Q: What does PBE+U give for SrVOF$_4$ [Fdd2]?
A: The formation energy is -3.4 eV atom⁻¹.

Q: What does r2SCAN+D3(BJ) give for InGa$_3$S$_4$ [P3m1]?
A: The formation energy is -0.8 eV atom⁻¹.

Q: What does DFT (r2SCAN) give for rock-salt LaAs?
A: The formation energy is -1.8 eV atom⁻¹.
Experimentally, it has a formation enthalpy of -73 kcal/mol, or -1.58 eV/atom (NaCl structure).

Q: What does DFT (r2SCAN) give for Sn$_2$GeSeTe$_2$ [P3m1]?
A: The formation energy is -0.2 eV atom⁻¹.

Task: estimate the DFT (PBEsol) result for W$_2$MoN$_3$ [R3].
Answer: formation energy -0.3 eV atom⁻¹

Q: What does r2SCAN+rVV10+SOC give for Cd$_2$SeTe [P3m1]?
A: The formation energy is -0.6 eV atom⁻¹.

Task: estimate the DFT (PBE) result for CdZnGeO$_4$ [Pmma].
Answer: formation energy -1.3 eV atom⁻¹

Q: What does DFT (PBE) give for NbPtTe$_4$ [P2/m] (remark: doubtful: it includes the strain energy of another functional's geometry)?
A: The formation energy is -0.3 eV atom⁻¹.

Q: What does PET-MAD-S 1.6+D3(BJ) (machine-learned potential) give for CdCl$_2$ [R$\bar{3}$m]?
A: The formation energy is -1.4 eV atom⁻¹.
Experiment gives CdCl2 (R-3m) a formation enthalpy of -93.6 kcal/mol (CdCl2 type, 298 K).

Q: What does DFT (PBE) give for GaAl2Sb2As [Imm2]?
A: The formation energy is -0.2 eV atom⁻¹.

Q: What does PET-OMat-S+D3(BJ) (machine-learned potential) give for CsPt$_2$Se$_3$ [R$\bar{3}$m]?
A: The formation energy is -0.6 eV atom⁻¹.

Q: What does DFT (PBEsol) give for SrCaZr$_2$O$_6$ [P4/mmm]?
A: The formation energy is -3.3 eV atom⁻¹.

Task: estimate the DFT (PBEsol) result for LuScFe$_4$O$_8$ [C2/m] (remark: not the ground state).
Answer: formation energy -2.0 eV atom⁻¹

Task: estimate the PET-OMAD-S (machine-learned potential) result for In$_4$AsPN$_2$ [P$\bar{4}$2m].
Answer: formation energy 0.1 eV atom⁻¹

Task: estimate the revTPSS result for LaInSTe [R3m] (remark: doubtful: it includes the strain energy of another functional's geometry).
Answer: formation energy -1.2 eV atom⁻¹

Q: What does revTPSS give for GaBAs$_2$ [R3m] (remark: doubtful: it includes the strain energy of another functional's geometry)?
A: The formation energy is 0.1 eV atom⁻¹.

Task: estimate the PET-MAD-S 1.6 (machine-learned potential) result for MgZn4S4Se [R3m].
Answer: formation energy -1.1 eV atom⁻¹

Task: estimate the DFT (r2SCAN) result for WMoO$_6$ [P4/nmm].
Answer: formation energy -2.2 eV atom⁻¹

Q: What does PBE+D3(BJ) give for ReW₃S₄Se₄ [P3m1, No. 156]?
A: The formation energy is -0.6 eV atom⁻¹.

Q: What does PBE+D3(BJ) give for AgGaO$_2$ [P4/mmm]?
A: The formation energy is -0.7 eV atom⁻¹.

Q: What does PW91 give for LaHfNO$_2$ [I2$_1$2$_1$2$_1$] (remark: doubtful: it includes the strain energy of another functional's geometry)?
A: The formation energy is -3.0 eV atom⁻¹.

Task: estimate the SevenNet-l3i5 (machine-learned potential) result for CaCu5-type YCo$_5$.
Answer: formation energy -0.1 eV atom⁻¹

Q: What does rev-vdW-DF2 give for MnPtSb [P42/mmc]?
A: The formation energy is -0.1 eV atom⁻¹.

Task: estimate the DFT (r2SCAN) result for GeSb$_2$Se$_2$Te$_2$ [I$\bar{4}$m2].
Answer: formation energy 0.0 eV atom⁻¹

Task: estimate the PBE+D2 result for InPO$_3$ [R3m] (remark: doubtful: it includes the strain energy of another functional's geometry).
Answer: formation energy -1.5 eV atom⁻¹

Task: estimate the DFT (LDA) result for MgCd$_2$S$_3$ [P3m1].
Answer: formation energy -1.0 eV atom⁻¹

Q: What does PET-OMat-S (machine-learned potential) give for ZrSi$_4$C$_5$ [R3m]?
A: The formation energy is -0.1 eV atom⁻¹.

Q: What does DFT (PBEsol) give for Ni$_5$AgSn$_2$ [Amm2]?
A: The formation energy is -0.1 eV atom⁻¹.

Task: estimate the PBE+D3 result for In$_2$GaAlO$_6$ [R3] (remark: doubtful: it includes the strain energy of another functional's geometry).
Answer: formation energy -2.0 eV atom⁻¹

Task: estimate the SevenNet-l3i5 (machine-learned potential) result for KLiTa$_2$O$_6$ [R3].
Answer: formation energy -2.6 eV atom⁻¹

Task: estimate the DFT (PBE) result for AlNbRu2 [P4/mmm].
Answer: formation energy -0.6 eV atom⁻¹

Q: What does DFT (PBEsol) give for SbNbO$_4$ [Cmmm] (remark: doubtful: it includes the strain energy of another functional's geometry)?
A: The formation energy is -1.9 eV atom⁻¹.